Computed values

Crystal, Space group, Case, Method, Result
Pb3 S1 Se3 Sn1, "Pmm2, orthorhombic", "arsenic on the selenium site (site 2 of 3), 1/12 substitution", HSE06 hybrid DFT, theoretical energy of the lowest unoccupied state relative to the highest occupied state 0.000 eV
TlBr2I, P63/mmc, "Cl substituting for I, 1 in 8", r2SCAN meta-GGA, unit cell dimension a 5.205 Å; length of lattice vector c 16.22 Å; mean dopant–neighbour distance over the 2 closest atoms 2.437 Å; ΔV_atom/V_atom -4.287 %